Simulation summary

With r²SCAN, we obtain for Zr3HfCN3 [P4mm] a heat of formation of -1.74 eV per atom.